First-principles data

We ran optB88-vdW on Co₃Ni₂Cu₂ (space group R3m) and found that its average DOS within approximately ±0.4 eV of the Fermi level is 1.017 states/eV per atom, its spin polarisation near the Fermi level is -59.01 % and its maximum local spin moment is 1.586 μ_B. We ran DFT-HSE06 on the (101̄0) surface plane of Nb₂ZnAl₃ (space group P6₃/mmc) (4.4-Å-thick slab) and found that its theoretical bandgap energy is 0.00 eV. We ran PBEsol+DMFT on the V_Ti (q = 0) defect in TiMnCo₄ (space group F4̄3m) (24-atom simulation cell) and found that its highest long-lived on-site d-electron moment in the paramagnetic (PM) phase is 3.647 μ_B and its largest instantaneous d-shell magnetic moment is 3.786 μ_B. When the Mg_Zr (q = 0) defect (site 5 of 5) in Mg₃HfZr₁₂ (space group P4/mmm) (32-atom supercell, referenced to the pure elements) is calculated with DFT-r2SCAN, the formation energy is 0.37 eV. We ran DFT-r2SCAN on CoSn2 (space group I4/mcm) and found that its average DOS within approximately ±0.4 eV of the Fermi level is 0.486 states/eV per atom. We ran DFT-r2SCAN on the Bi_Te defect (site 4 of 4) in HgZn₇S₄Te₄ (space group P3m1) (substitution level 1/12) (remark: doubtful) and found that its net spin magnetic moment per cell is 0.240 μ_B and its maximum local spin moment is 0.045 μ_B. We ran v2-sregTM on the Ru_Rh defect in V₅RhSi₂ (space group P4̄m2) (substitution level 1/4) and found that its average DOS within approximately ±0.4 eV of the Fermi level is 0.649 states/eV per atom. We ran DFT-PBEsol on the (010) surface of Cs2Al2P2S (space group C2/m) (5.9 Å film) and found that its EA is 2.39 eV. Measurements on IrO2 (P42/mnm) find a band gap of 0 eV (rutile, metallic, no gap). When IrO₂ (space group P4₂/mnm) is calculated with SCAN, the theoretical bandgap energy is 0.00 eV. When the Ni_Co defect (next to 2 Ge and 2 P) in Ca₂Co₄Ge₃P (space group P4mm) (25% Ni doping) is calculated with PBEsol+DMFT, the highest long-lived on-site d-electron moment in the paramagnetic (PM) phase is 0.375 μ_B and the largest instantaneous d-shell magnetic moment is 1.401 μ_B. We ran N12 on the (100) surface plane of Ti₂RuSi₂ (space group P4/mbm) (9.2-Å-thick slab) (remark: doubtful: it includes the strain energy of another functional's geometry) and found that its surface energy per unit area is 2.81 J/m^2. We ran SOGGA11 on a neutral In-on-Sn antisite in Ag3In4Sn (space group P3m1) (32-atom cell) (remark: doubtful) and found that its average DOS within approximately ±0.4 eV of the Fermi level is 0.361 states/eV per atom. When the (110) surface plane of Ca₃LaGe₂ (space group Pmc2₁) (4.2-Å-thick slab) is calculated with DFT-r2SCAN, the theoretical bandgap energy is 0.00 eV. We ran DFT-r2SCAN on the (100) surface plane of Pd₂SeS₃ (space group P2₁) (11.5-Å-thick slab) and found that its EA is 4.66 eV. When WInOBr₄ (space group P1̄) is calculated with r2SCAN+rVV10, the average DOS within approximately ±0.4 eV of the Fermi level is 0.535 states/eV per atom. When NbW3S6Te2 (space group P3m1) is calculated with r2SCAN+D3(BJ), the average DOS within approximately ±0.4 eV of the Fermi level is 0.249 states/eV per atom. When the (101̄0) surface plane of δ-Pd₂Al₃ (7.3-Å-thick slab) is calculated with v2-sregTM, the average DOS within approximately ±0.2 eV of the Fermi level is 0.343 states/eV per atom. We ran DFT-r2SCAN on the Cu_Pd defect (site 1 of 4) in Pd₉Al₂Bi (space group P4/mmm) (substitution level 1/36) and found that its average DOS within approximately ±0.4 eV of the Fermi level is 0.521 states/eV per atom. We ran DFT-HSE06 on the Ti_Mo (q = 0) defect in Ti₂MoSi₂ (space group P4/mbm) (40-atom simulation cell) and found that its average DOS within approximately ±0.4 eV of the Fermi level is 0.331 states/eV per atom. When the (112̄0) surface plane of KCd₂Zn₂As₃ (space group R3̄m) (10.5-Å-thick slab) is calculated with PET-MAD-S 1.6 (machine-learned potential), the surface energy per unit area is 0.51 J/m^2. We ran DFT-PBEsol on Pt₄Ag (space group I4/m) and found that its average DOS within approximately ±0.2 eV of the Fermi level is 1.334 states/eV per atom. When a film, in (100) orientation, of HfTa₂Al₂ (ca. 11 Å thick, in the ordered crystal's own setting, outermost Al sites occupied by Mg) is calculated with mBEEF, the average DOS within approximately ±0.2 eV of the Fermi level is 1.045 states/eV per atom. We ran r2SCAN+SOC on Y₂RuNiGa₄ (space group Amm2) and found that its average DOS within approximately ±0.4 eV of the Fermi level is 0.567 states/eV per atom. When the (100) surface plane of Ca₂Zr₃O₈ (space group C2/m) (10.5-Å-thick slab) is calculated with DFT-r2SCAN, the average nearest-neighbour interatomic distance is 2.106 Å, the film thickness (nucleus to nucleus) is 9.063 Å and the shortest interatomic distance is 2.060 Å.